wurtzite AlN, N on the Al site (N_Al), charge -3, spin 1/2, about C1 symmetry, nucleus: Al with 4 N at 1.79 to 1.89 Å, 1.79 Å from the atom with the most spin
functional: HSE
quadrupole coupling eQVzz/h of ²⁷Al: 7.87 MHz
field-gradient asymmetry η: 0.78
net spin on the atom (in its Voronoi cell): 0.026 electrons
net s spin on the atom (in its PAW sphere): 0.006 electrons
net p spin on the atom (in its PAW sphere): 0.012 electrons
net d spin on the atom (in its PAW sphere): 0.008 electrons

α-Al₂O₃, C–vacancy defect pair (C_Al–V_Al), charge -1, spin 1/2, about C1 symmetry, nucleus: Al with 6 O at 1.83 to 1.98 Å, 1.93 Å from the atom with the most spin
functional: HSE
quadrupole coupling eQVzz/h of ²⁷Al: 7.28 MHz
field-gradient asymmetry η: 0.45
net spin on the atom (in its Voronoi cell): -0.005 electrons
net s spin on the atom (in its PAW sphere): -0.002 electrons
net p spin on the atom (in its PAW sphere): -0.003 electrons
net d spin on the atom (in its PAW sphere): -0.001 electrons